DFT results

La(HCO2)3 (space group R3m)
functional: DFT-r2SCAN
rms displacement at 298 K (O, c): 0.112 Å
rms displacement at 298 K (O, perpendicular to c): 0.133 Å

MgIrF6 (space group P312)
functional: DFT-r2SCAN
isochoric specific heat at 298 K: 0.494 J/(g K)

rhombohedral perovskite LaCrO3
functional: r2SCAN+U
rms displacement along one axis at 298 K (La): 0.070 Å
rms displacement along one axis at 298 K (Cr): 0.052 Å
rms displacement along one axis at 298 K (O): 0.087 Å

weberite-type Dy3TaO7 (space group C2221)
functional: DFT-r2SCAN
remark: signs depend on the cell's orientation
ions' part of the Pockels coefficient (r41): 0.66 pm/V
ions' part of the Pockels coefficient (r63): -0.51 pm/V
ions' part of the Pockels coefficient (r52): 0.03 pm/V